Formula, Symmetry, Functional, Remark, Enthalpy of formation [eV/atom]
Cu3Ge, Pm-3m, revTPSS, doubtful: it includes the strain energy of another functional's geometry, -0.04